Simulation summary

According to DFT (PBE), Co₂PrZn₂ (Cmcm) has an enthalpy of formation of -0.06 eV per atom. According to PBE+U, Pb$_2$NiMoO$_6$ (I4/m, No. 87) has an enthalpy of formation of -1.67 eV per atom. According to PET-MAD-S 1.6 (machine-learned potential), Tl$_2$InCl$_3$ (Cmmm, No. 65) has an enthalpy of formation of -1.11 eV per atom. At the PET-OMat-S+D3(BJ) (machine-learned potential) level, Zn₄SSeTe₂ (P4̄2m, no. 111) shows an enthalpy of formation of -0.54 eV per atom. According to DFT (PBE), BaYbPI (R3m, No. 160) has an enthalpy of formation of -1.46 eV per atom. According to PET-OMat-S (machine-learned potential), HfNb$_5$CN$_5$ (P4mm, No. 99) has an enthalpy of formation of -1.05 eV per atom. At the optB88-vdW level, GaAl$_6$As$_6$Bi (R3m, No. 160) shows an enthalpy of formation of -0.48 eV per atom. At the SevenNet-0 (machine-learned potential) level, Pb2ZrTiO6 (Fm-3m) shows an enthalpy of formation of -2.37 eV per atom. According to DFT (PBE), MgZr$_2$O$_5$ (Cmcm, No. 63) has an enthalpy of formation of -3.23 eV per atom. According to PBE+U, Co4BiB3O10 (Cm) has an enthalpy of formation of -1.97 eV per atom. At the MACE-MPA-0 (machine-learned potential) level, Hf2ZrTiO8 (P2) shows an enthalpy of formation of -3.53 eV per atom. At the DFT (PBEsol) level, W$_2$MoTi$_3$Si$_3$ (I4mm, No. 107) shows an enthalpy of formation of -0.29 eV per atom.